manganese chromite (space group No. 109) was studied in DFT (PBE) (remark: doubtful: it includes the strain energy of another functional's geometry), where its E_f equals -1.85 eV atom⁻¹.
Within GFN1-xTB (tight binding), AlGa2PAs2 (space group Imm2) (remark: without LO-TO splitting) is found to have a highest Γ-point phonon frequency of 378 1/cm.